First-principles data

Within DFT-PBEsol, the (110) surface of antifluorite Li2S (10.1 Å thin film) is found to have an IP of 5.41 eV.